Compound, Symmetry, Case, Theory, Result
NbTaSi2, R-3m, at 8 GPa, rSCAN, density of states within about 0.2 eV of the Fermi energy 0.563 states/eV per atom; mean magnitude of the group velocity on the Fermi surface 5.391 10⁵ m/s
NiIr3GeSi3, Pm, -, revTPSS, density of states within about 0.2 eV of the Fermi energy 0.255 states/eV per atom